DFT results

crystal	space group	system	method	remark	result
Cu$_6$Co	R$\bar{3}$m, No. 166	point defect $\mathrm{Ag_{Cu}}$ (site 1 of 3), with 16.7% silver	AM05	-	density of electronic states g(E) within roughly 0.4 eV on either side of the Fermi level 0.523 states/eV per atom; spin polarisation near the Fermi level -40.95 %; M$_{tot}$ per cell 1.551 μB; maximum local spin moment 1.556 μB
NiAl$_{15}$Pd$_{12}$Pt$_4$La$_8$	I$\bar{4}$m2, No. 119	-	PBEsol	-	density of electronic states g(E) within roughly 0.4 eV on either side of the Fermi level 0.729 states/eV per atom
Hf3Zr3CoAlIn	P-6	-	rSCAN	-	density of electronic states g(E) within roughly 0.4 eV on either side of the Fermi level 0.947 states/eV per atom
GaAuPt$_6$	P4/mmm, No. 123	neutral point defect $\mathrm{V_{Pt}}$ (next to 4 Au and 8 Pt), 32 atoms/cell	PBEsol	-	density of electronic states g(E) within roughly 0.4 eV on either side of the Fermi level 0.877 states/eV per atom
AlWTi$_2$	P4/mmm, No. 123	point defect $\mathrm{Ga_{Al}}$, site fraction 1/8	HSE06	-	density of electronic states g(E) within roughly 0.4 eV on either side of the Fermi level 0.428 states/eV per atom
Au2AgInSb	P3m1	neutral Sb-on-In antisite, 30-atom cell	HSE06	-	density of electronic states g(E) within roughly 0.4 eV on either side of the Fermi level 0.327 states/eV per atom
AlPt$_3$Ca$_2$Ge$_4$	P$\bar{4}$m2, No. 115	-	PBEsol	-	density of electronic states g(E) within roughly 0.4 eV on either side of the Fermi level 0.414 states/eV per atom
Ga$_2$InCa$_5$	Fmmm, No. 69	neutral point defect $\mathrm{V_{Ca}}$ (14-fold site), 32 atoms/cell	PBEsol	-	density of electronic states g(E) within roughly 0.4 eV on either side of the Fermi level 0.855 states/eV per atom
V$_3$P	I$\bar{4}$, No. 82	neutral point defect $\mathrm{C_{i}}$, 32 atoms/cell	HSEsol	-	density of electronic states g(E) within roughly 0.4 eV on either side of the Fermi level 0.501 states/eV per atom
Cu$_{12}$PtNi	P$\bar{1}$, No. 2	-	HSE12s	-	density of electronic states g(E) within roughly 0.4 eV on either side of the Fermi level 0.259 states/eV per atom
Al$_3$AuNi$_4$	P4/mmm, No. 123	neutral point defect $\mathrm{V_{Au}}$, 32 atoms/cell	PBEsol	doubtful: the average over energy may be far from the value at the Fermi level itself, and can even change the other way	density of electronic states g(E) within roughly 0.4 eV on either side of the Fermi level 0.486 states/eV per atom
W$_3$TaSe$_7$Te	P3m1, No. 156	point defect $\mathrm{Mo_{W}}$ (site 1 of 3), with 16.7% molybdenum	r2SCAN	doubtful: the cells may be in different spin or electronic states, so their differences needn't come from the stated change	density of electronic states g(E) within roughly 0.4 eV on either side of the Fermi level 0.191 states/eV per atom
hexagonal ZrO	-	point defect $\mathrm{H_{O}}$, site fraction 1/18	PBEsol	-	density of electronic states g(E) within roughly 0.4 eV on either side of the Fermi level 0.198 states/eV per atom
Pt$_2$IrRuLa$_8$	P2/m, No. 10	neutral point defect $\mathrm{Ru_{i}}$, 24 atoms/cell	PBEsol	-	density of electronic states g(E) within roughly 0.4 eV on either side of the Fermi level 0.889 states/eV per atom
Ga$_4$Zn$_3$MgBa$_2$	P$\bar{4}$m2, No. 115	-	PBEsol	-	density of electronic states g(E) within roughly 0.4 eV on either side of the Fermi level 0.528 states/eV per atom
SnZn$_5$Ti$_2$	Pbam, No. 55	point defect $\mathrm{Cd_{Zn}}$ (site 3 of 3), site fraction 1/20	r2SCAN+SOC	-	density of electronic states g(E) within roughly 0.4 eV on either side of the Fermi level 0.408 states/eV per atom
MoW$_2$HfSi$_7$As	Amm2, No. 38	middle dopant pair	HSE06	-	density of electronic states g(E) within roughly 0.4 eV on either side of the Fermi level 0.213 states/eV per atom
Zr$_3$HfC$_4$	R$\bar{3}$m, No. 166	point defect $\mathrm{N_{C}}$ (next to 6 Zr), site fraction 1/16	mBEEF	-	density of electronic states g(E) within roughly 0.4 eV on either side of the Fermi level 0.135 states/eV per atom
L12 Al$_3$Ti	Pm$\bar{3}$m, No. 221	-	LDA	-	density of electronic states g(E) within roughly 0.4 eV on either side of the Fermi level 0.558 states/eV per atom
Hf2TaS2Se4	P3m1	neutral Ta-on-Hf antisite (next to 3 S and 3 Se), 36-atom cell	r2SCAN+D3(BJ)	-	density of electronic states g(E) within roughly 0.4 eV on either side of the Fermi level 0.339 states/eV per atom
AlZn$_2$PdPt$_2$Ti$_3$	Amm2, No. 38	point defect $\mathrm{Mn_{Ti}}$ (site 1 of 2), with 11.1% manganese	PBEsol	-	density of electronic states g(E) within roughly 0.4 eV on either side of the Fermi level 0.645 states/eV per atom; spin polarisation near the Fermi level 4.67 %; M$_{tot}$ per cell 1.615 μB; maximum local spin moment 3.148 μB
Ni4Cu3Zn	I4/mmm	In substituting for Zn, 1 in 4	r2SCAN+SOC	-	density of electronic states g(E) within roughly 0.4 eV on either side of the Fermi level 1.092 states/eV per atom
AlV$_7$	R$\bar{3}$m, No. 166	point defect $\mathrm{Ge_{Al}}$, site fraction 1/4	vdW-DF3-opt1	-	density of electronic states g(E) within roughly 0.4 eV on either side of the Fermi level 1.324 states/eV per atom
ZrSnS3Te	P3m1	-	OFR2	-	density of electronic states g(E) within roughly 0.4 eV on either side of the Fermi level 0.149 states/eV per atom